First-principles data

Q: What does PBEsol give for ScGa<sub>3</sub>O<sub>6</sub> (Cm, no. 8)?
A: The average distance from the Sc site to its 6 nearest neighbors is 2.097 Å.

Q: What does PBE+D3(BJ) give for Sc<sub>2</sub>Sb<sub>2</sub>S<sub>3</sub>Te<sub>3</sub> (Cm, no. 8)?
A: The average distance from the Sc site to its 6 nearest neighbors is 2.749 Å.

Task: estimate the PBEsol result for Sc2GeSiO7 (Cm).
Answer: average distance from the Sc site to its 6 nearest neighbors 2.120 Å

Q: What does PBE+D3(BJ) give for ScSbSeTe<sub>2</sub> (P2<sub>1</sub>/m, no. 11)?
A: The average distance from the Sc site to its 6 nearest neighbors is 2.826 Å.

Q: What does PBEsol give for Cu<sub>2</sub>InScO<sub>4</sub> (P2/m, no. 10)?
A: The average distance from the Sc site to its 6 nearest neighbors is 2.125 Å.

Q: What does PBEsol give for ScGa<sub>2</sub>AlO<sub>6</sub> (Cm, no. 8)?
A: The average distance from the Sc site to its 6 nearest neighbors is 2.084 Å.